{"compound": "LiMgF3", "space_group": "Im-3, #204", "method": "DFT (r2SCAN)", "calculated smallest direct band-gap energy Eg,dir [eV]": 8.32}
{"compound": "Na2CaZrF8", "space_group": "I-4", "method": "PBE0", "calculated smallest direct band-gap energy Eg,dir [eV]": 9.33, "volumetric mass density [g cm⁻³]": 3.44, "decomposition energy (negative if stable) [meV per atom]": 24}
{"compound": "AgTe2I", "space_group": "P2_1, #4", "method": "hybrid DFT (HSE06)", "calculated smallest direct band-gap energy Eg,dir [eV]": 1.90}
{"compound": "Ba(XeF2)5(AsF6)2", "space_group": "Fmmm, #69", "method": "hybrid DFT (HSE06)", "calculated smallest direct band-gap energy Eg,dir [eV]": 5.11, "calculated SOC-corrected band gap [eV]": 4.79, "volumetric mass density [g cm⁻³]": 3.82, "decomposition energy (negative if stable) [meV per atom]": -25}
{"compound": "Tl2Pb2Te3", "space_group": "I2_13, #199", "method": "hybrid DFT (HSE06)", "calculated smallest direct band-gap energy Eg,dir [eV]": 1.09}
{"compound": "Ba2CeTaO6", "space_group": "C2/m, #12", "method": "hybrid DFT (HSE06)", "calculated smallest direct band-gap energy Eg,dir [eV]": 2.50}
{"compound": "wolframite-type GaTaO4", "space_group": "P2/c, #13", "method": "hybrid DFT (HSE06)", "calculated smallest direct band-gap energy Eg,dir [eV]": 5.40}
{"compound": "Hg3Ni2Te2Cl6", "space_group": "P-3m1", "method": "DFT (PBE)", "calculated smallest direct band-gap energy Eg,dir [eV]": 1.31}
{"compound": "half-Heusler LiZnSb", "method": "DFT (PBE)", "calculated smallest direct band-gap energy Eg,dir [eV]": 0.59}
{"compound": "CsYHgS3", "space_group": "Cmcm, #63", "method": "hybrid DFT (HSE06)", "calculated smallest direct band-gap energy Eg,dir [eV]": 3.06}
{"compound": "TlFeCl4", "space_group": "P21/m", "method": "r2SCAN+U+rVV10", "calculated smallest direct band-gap energy Eg,dir [eV]": 2.58}
{"compound": "AgInGeSe4", "space_group": "I-4, #82", "method": "hybrid DFT (HSE06)", "calculated smallest direct band-gap energy Eg,dir [eV]": 1.88}
{"compound": "Rb2AuI7", "space_group": "I4/mmm", "method": "hybrid DFT (HSE06)", "calculated smallest direct band-gap energy Eg,dir [eV]": 1.22}
{"compound": "SrTiTeO6", "space_group": "P312, #149", "method": "DFT (PBE)", "calculated smallest direct band-gap energy Eg,dir [eV]": 2.62}
{"compound": "Pd(AsF6)2", "space_group": "P-1", "method": "r2SCAN+rVV10", "calculated smallest direct band-gap energy Eg,dir [eV]": 2.48}
{"compound": "CsCoCrCl6", "space_group": "F-43m, #216", "method": "r2SCAN+U", "calculated smallest direct band-gap energy Eg,dir [eV]": 1.32}
{"compound": "Lu(CN2)F", "space_group": "Pmmm, #47", "method": "hybrid DFT (HSE06)", "calculated smallest direct band-gap energy Eg,dir [eV]": 5.11, "volumetric mass density [g cm⁻³]": 4.73, "decomposition energy (negative if stable) [meV per atom]": 21}
{"compound": "LiIrF4", "space_group": "P21212", "method": "r2SCAN+U", "calculated smallest direct band-gap energy Eg,dir [eV]": 2.14}
{"compound": "Ac2InSe4Br", "space_group": "Pbam", "method": "hybrid DFT (HSE06)", "calculated smallest direct band-gap energy Eg,dir [eV]": 1.62}
{"compound": "LuOI", "space_group": "Amm2, #38", "method": "r2SCAN+rVV10", "calculated smallest direct band-gap energy Eg,dir [eV]": 3.51}
{"compound": "Li5SiN3", "space_group": "C2/m", "method": "DFT (PBE)", "calculated smallest direct band-gap energy Eg,dir [eV]": 3.43}
{"compound": "Mn2O3", "space_group": "R-3, #148", "expt.": "Mn2O3 (ζ, perovskite, P-1): band gap = 0.45 eV (direct)", "method": "DFT (PBE)", "calculated smallest direct band-gap energy Eg,dir [eV]": 0.60}
{"compound": "Ba2HfSnO6", "space_group": "Fm-3m", "method": "HSEsol", "calculated smallest direct band-gap energy Eg,dir [eV]": 6.14, "calculated SOC-corrected band gap [eV]": 6.14, "volumetric mass density [g cm⁻³]": 7.97, "decomposition energy (negative if stable) [meV per atom]": -8}
{"compound": "NaAgF2", "space_group": "P63/mmc", "method": "r2SCAN+U", "calculated smallest direct band-gap energy Eg,dir [eV]": 3.52}
{"compound": "Mg(BF4)Br", "space_group": "P4_2/mmc, #131", "method": "DFT (r2SCAN)", "calculated smallest direct band-gap energy Eg,dir [eV]": 5.43}
{"compound": "RbAuSe2", "space_group": "P2/m, #10", "method": "r2SCAN+rVV10", "calculated smallest direct band-gap energy Eg,dir [eV]": 0.85}
{"compound": "Na2FeO3", "space_group": "Cc, #9", "method": "DFT (r2SCAN)", "calculated smallest direct band-gap energy Eg,dir [eV]": 1.17}
{"compound": "NaIO4", "space_group": "P2_1/c, #14", "method": "DFT (r2SCAN)", "calculated smallest direct band-gap energy Eg,dir [eV]": 1.79}
{"compound": "K2FeVS4", "space_group": "P4_222, #93", "method": "hybrid DFT (HSE06)", "calculated smallest direct band-gap energy Eg,dir [eV]": 2.15, "volumetric mass density [g cm⁻³]": 2.56}
{"compound": "Cs4BiO3I", "space_group": "P3m1, #156", "method": "r2SCANh", "calculated smallest direct band-gap energy Eg,dir [eV]": 4.17, "volumetric mass density [g cm⁻³]": 4.83, "decomposition energy (negative if stable) [meV per atom]": 6}
{"compound": "BiPt2ScO8", "space_group": "C2/m, #12", "method": "DFT (r2SCAN)", "calculated smallest direct band-gap energy Eg,dir [eV]": 0.88}
{"compound": "TiGeBr6", "space_group": "R-3", "method": "HSE06+D3", "calculated smallest direct band-gap energy Eg,dir [eV]": 1.75, "volumetric mass density [g cm⁻³]": 4.63, "decomposition energy (negative if stable) [meV per atom]": 96}